Task: estimate the DFT-LDA result for Ni6Si7Ge (space group Pm) (remark: doubtful: it includes the strain energy of another functional's geometry).
Answer: energy of mixing from Ni3Si4 and Ni3Ge4 in the R-3m structure 16.52 meV/atom